r2SCAN+rVV10 predicts that Y4ZrSb5 (#139) has a DOS at the Fermi level of 0.25 per eV per atom.

r2SCAN meta-GGA predicts that Ti3MnAl3Ge2 (#189) has a titanium 3d occupation number per atom of 2.9, a barycentre of the filled part of the Ti 3d band referenced to the Fermi energy of -2.03 eV, a manganese 3d occupation number per atom of 6.1, a barycentre of the filled part of the Mn 3d band referenced to the Fermi energy of -1.95 eV, an aluminum 3p occupation number per atom of 2.3 and a barycentre of the filled part of the Al 3p band referenced to the Fermi energy of -4.22 eV.

r2SCAN+rVV10 gives RbH2SeI (Pmma) a formation energy of -0.7 eV/atom.

r2SCAN+rVV10 gives 1T-TiTe2 a single-crystal elastic constant C11 of 84.8 GPa, a single-crystal elastic constant C12 of 20.9 GPa, a single-crystal elastic constant C13 of 16.0 GPa, a single-crystal elastic constant C33 of 32.7 GPa, a single-crystal elastic constant C44 of 15.7 GPa and a single-crystal elastic constant C14 of -5.6 GPa.

r2SCAN+U predicts that CoZrSbO6 (#102) has a magnitude of m_s(Co) with SOC of 3.07 μ_B.

r2SCAN+rVV10 gives Cs3TlTe4 (Immm) an electron density-of-states effective mass of 1.5 m_0, a CB effective density of states at 300 K of 4.6e+19 per cm³, an E_CB2 − E_CB1 of 1.16 eV, a m_h* of 2.2 m_0, a m_dh* of 6.9 m_0 and an effective DOS N_v (T = 300 K) of 4.6e+20 per cm³.

r2SCAN meta-GGA predicts that YScSeS (#160) has a perceptual lightness L* of 76, an a* of 6, a CIE b* of 27 and a CIELAB chroma of 27.

r2SCAN+U gives MnTa3(PO4)6 (#1) a single-crystal elastic constant C45 of -7.1 GPa, a single-crystal elastic constant C46 of -24.2 GPa and a single-crystal elastic constant C56 of 6.6 GPa.

r2SCAN meta-GGA gives VMnNiPt (#47) a plasma frequency ω_p of 3.82 eV, an rms Fermi velocity ⟨v_F²⟩^(1/2) of 3.89 ×10⁵ m/s, a ρ_0 × λ of 15.1 ×10⁻¹⁶ Ω m², a smallest principal plasma frequency of 3.57 eV, a maximum plasma energy ħω_p of 4.10 eV and a resistivity scaling figure of merit ρλ for the best axis of 14.1 ×10⁻¹⁶ Ω m².

r2SCAN meta-GGA predicts that La3NiSiS7 (#1) has a single-crystal elastic constant C45 of -3.0 GPa, a single-crystal elastic constant C46 of 2.1 GPa and a single-crystal elastic constant C56 of 1.6 GPa.

HSE06 hybrid DFT gives MnV2O6 (#15) a magnitude of the largest Mn magnetic moment within atomic spheres of 4.14 μ_B and a magnitude of the largest V magnetic moment within atomic spheres of 0.11 μ_B.

r2SCAN meta-GGA predicts that Mg5Ni4Cu (P4/mmm) (remark: metallic, and in good metals electrons carry most of the heat) has a B/G ratio of 2.01, a speed of sound (longitudinal) of 5.53 km s⁻¹, a transverse sound velocity of 3.03 km s⁻¹, an average acoustic velocity of 3.37 km s⁻¹, a Debye characteristic temperature of 417 K and a minimum lattice thermal conductivity κ_min of 1.1 W/mK.

r2SCAN meta-GGA gives Ca4PdIn (#15) an average Ca Bader charge of 1.21 e, an average Pd Bader charge of -2.03 e and an average In Bader charge of -2.80 e.

r2SCAN meta-GGA gives NiIr4In5 (P4/mmm) an ε′(633 nm) of -0.73 and an imaginary part of the relative permittivity at 633 nm of 13.

HSE06 hybrid DFT gives CaGa2As2 (#166) a theoretical smallest direct gap of 0.45 eV, a theoretical E_gap with SO coupling of 0.38 eV and a theoretical smallest same-k valence-to-conduction gap with SOC of 0.44 eV.

r2SCAN+rVV10 predicts that CsLi2Sb (#59) has an average Cs Bader charge of 0.68 e, an average Li Bader charge of 0.85 e and an average Sb Bader charge of -2.39 e.

HSE06 hybrid DFT predicts that Li3SmSb2 (#164) (remark: 4f levels left out) has a theoretical band gap E_g of 0.1 eV.

r2SCAN+rVV10 shifted to the HSE06 gap gives CsAgTcBr6 (#149) a theoretical absorption threshold measured from the band-gap energy of 0.01 eV, a lowest photon energy with direct absorption coefficient α_dir ≥ 10 μm⁻¹ of 2.31 eV, a direct absorption coefficient at 589 nm of 0.00 per μm and a theoretical maximum power conversion efficiency of a 0.5 μm thick solar cell from direct absorption of 12.8 %.

r2SCAN meta-GGA predicts that Na3LiZr2S6 (#12) has a mean atoms-in-molecules (AIM) basin volume for Na of 9.0 Å3, a mean atoms-in-molecules (AIM) basin volume for Li of 3.8 Å3, a mean atoms-in-molecules (AIM) basin volume for Zr of 12.4 Å3 and a mean atoms-in-molecules (AIM) basin volume for S of 31.3 Å3.

r2SCAN+rVV10 predicts that BaYAgTe3 (#63) has an energy separation between the two highest valence bands of 0.00 eV.

r2SCAN meta-GGA gives Zr3Au2 (#123) a zirconium 4d occupation number per atom of 3.1, a barycentre of the filled part of the Zr 4d band referenced to the Fermi energy of -1.79 eV, a gold 5d occupation number per atom of 9.5 and a barycentre of the filled part of the Au 5d band referenced to the Fermi energy of -5.18 eV.

r2SCAN meta-GGA gives Ta2Ni2Rh (#127) a shortest Ni–Ni bond length of 2.37 Å, a nearest-neighbour Ta–Ni distance of 2.45 Å and a nearest-neighbour Ni–Rh distance of 2.65 Å.

r2SCAN+rVV10 gives Ba2Zn2Bi2O (#194) an average Ba Bader charge of 1.36 e, an average Zn Bader charge of 0.42 e, an average Bi Bader charge of -1.09 e and an average O Bader charge of -1.36 e.

r2SCAN+rVV10 predicts that In2Se3 (#148) has a formation energy of -0.6 eV/atom. In the lab, In2Se3 (hexagonal) shows a formation enthalpy of -343 kJ/mol.